Computed values

Within rev-vdW-DF2//r²SCAN+rVV10, a neutral S atom on Si's site in H-covered Si(111) (1.15 nm² cell) (remark: r2SCAN+rVV10 missed its lab check; the dopant has lost some of that site's bonds) is found to have a 8th-to-top-layer segregation energy (negative if favourable) of -0.20 eV and an E_seg(8→4) (negative = favourable) of 0.02 eV.